formula	system	method	remark	result
aluminum nitride	pair made of Be substituting for Al and Ti substituting for Al (Be_Al–Ti_Al), charge +1, spin 1/2, about Cs symmetry, nucleus: Ti with 4 N at 1.91 Å, part of the defect, 5.0 Å from the atom with the most spin	r²SCAN on HSE06 geometries	not checked against measurements	nuclear quadrupole coupling constant CQ of ⁴⁷Ti 12.5 MHz
amorphous oxide of In and Zn in the atomic ratio 2:1	O atom (bonded to 2 In and 2 Zn; 2.75 Å from the defect) at an O vacancy holding two H (charge +2; as one H on metal and a hydroxyl; the missing O was bonded to 3 In and 1 Zn; nearest metals In at 2.1 Å, In at 2.1 Å, In at 2.6 Å, Zn at 2.9 Å and In at 3.2 Å)	DFT (r2SCAN)	not checked against measurements; a learned potential made the glass; without the cell's charged background, about 0.2 eV higher per unit of positive charge; with the core hole its sign may differ	initial-state oxygen 1s core-electron binding energy minus its mean value in the film without defects 0.30 eV; initial-state O 1s core-level binding energy shift relative to the same atom in the defect-free structure 0.16 eV
amorphous Ta2O5 with 4.7 OH per nm²	C atom (bonded to 3 H and C) of intact adsorbed acetic acid, coverage 0.79 per nm²	HSE06 ΔSCF on r²SCAN+rVV10 geometries	not checked against measurements; one small patch, and a learned potential made the glass; the surface is metastable, as it has a lower form; at best metastable, as a reacted form is lower	C 1s binding energy shift relative to C bonded to 3 H and C in gas-phase AcOH -1.04 eV
monoclinic hafnium oxide	pair made of Sr substituting for Hf and Ta substituting for Hf (Sr_Hf–Ta_Hf), charge -2, spin 1/2, about C1 symmetry, nucleus: Hf with 7 O at 2.04 to 2.25 Å, 3.54 Å from the atom with the most spin	r²SCAN on HSE06 geometries	-	∫(ρ↑ − ρ↓) dV over the atom's Voronoi cell 0.004 electrons
zincblende Si₀.₅Ge₀.₅	Ir substituting for Si (Ir_Si), chemically ordered alloy, defect charge 0, spin state S = 1/2, approximate point group C3v	PBEsol on HSE06 geometries	-	integrated spin density summed over all Ge sites 0.41 electrons; integrated spin density summed over all Ir sites 0.16 electrons; integrated spin density summed over all Si sites 0.43 electrons
Ir(111)-(2×2) with 0.25 ML of O in fcc sites	F atom (bonded to Ti; one of 2 alike) of intact adsorbed TiF4, adsorbed at a surface density of 0.98 × 10¹⁴ per cm²	r²SCAN ΔSCF on r²SCAN+rVV10 geometries	not checked against measurements; partly dissociated, with a bond stretched by over 18%; a bond of the surface opens	ΔBE(F 1s) vs. F bonded to Ti in TiF₄(g) (adsorbate-free surface work function Φ added) -4.08 eV; F 1s BE shift, initial-state part (adsorbate-free surface WF added, reference: F bonded to Ti in gas-phase TiF₄) -1.77 eV; F 1s BE shift due to final-state effects, referenced to F bound to Ti in TiF₄ vapor (WF of the adsorbate-free surface added to the BE) -2.31 eV
(CH₃)₃CNH₂* → CH₃C(CH₂)(CH₃)NH₂* + H* step on the (0001) facet of Ru precovered with 2.9 TMM per nm²	1.02 nm² cell, tmm: trimethylenemethane	rev-vdW-DF2	this method missed its lab check on clean surfaces' barriers	transition-state energy relative to the adsorbed reactant 0.94 eV; transition-state energy referenced to the vapor-phase reactant 0.56 eV
nitrogen substituting for oxygen near the interface of amorphous Al₂O₃ on amorphous InGaZn₄O₇	layer: amorphous Al₂O₃, distance from interface 1: 0.0 Å, bonded atoms: 2 Al + 2 Zn	DFT (r2SCAN)	one site in one model; a metastable level in HSE06; the glass itself may hold the carrier; the same calculation in HSE06 missed its lab check	E(0/-1) − EV, with EV of amorphous InGaZn₄O₇ 0.60 eV